{"formula": "BaAs2", "sg": "P21/m", "xc": "MACE-MPA-0 (machine-learned potential)", "remark": "doubtful: it relaxed to a cell whose proportions differ from the given one's by over 8%; without LO-TO splitting", "highest phonon wavenumber at q = 0 (without LO–TO splitting) [cm^-1]": 191}
{"formula": "Ca2ScN3", "sg": "Immm", "xc": "r²SCAN", "cell volume per atom [A^3/atom]": 13.7}
{"formula": "Sr2Ba2AsSbBr2", "sg": "P2/m", "xc": "MACE-MPA-0 (machine-learned potential)", "remark": "without LO-TO splitting", "highest phonon wavenumber at q = 0 (without LO–TO splitting) [cm^-1]": 138}
{"formula": "Pb2SnZnTe4", "sg": "Pm", "xc": "MS2", "calculated E_g^dir [eV]": 0.897}
{"formula": "Al2S2Se", "sg": "Immm", "xc": "GGA-PBEsol", "formation enthalpy [eV/atom]": -0.92}
{"formula": "CrHfC", "sg": "P3m1", "xc": "rMS-RPBEl", "formation enthalpy [eV/atom]": -0.23}
{"formula": "Na3AuI2", "sg": "I4/mmm", "xc": "GGA-PBEsol", "elastic-constant Debye temperature T_D [K]": 145.2}
{"formula": "NaSbTe2", "sg": "R3m", "xc": "GGA-PBEsol", "remark": "without LO-TO splitting", "highest phonon wavenumber at q = 0 (without LO–TO splitting) [cm^-1]": 168}